First-principles data

Pb (Fm-3m) by r2SCAN + Boltzmann transport (remark: the phonons aren't converged; the lattice has imaginary phonons at 295 K in one or more functionals) → intrinsic (phonon-limited) resistivity ρ at 295 K 17.8 μΩ cm, intrinsic (phonon-limited) resistivity ρ at 373 K 22.6 μΩ cm, intrinsic (phonon-limited) resistivity ρ at 673 K 40.7 μΩ cm
TaN (No. 187), Ti_i migration by HSE06 on r2SCAN geometries (remark: not checked against measurements; a lower path may be missing; a hybrid on so coarse a k-mesh is unreliable in a metal) → migration barrier within the (001) plane 2.54 eV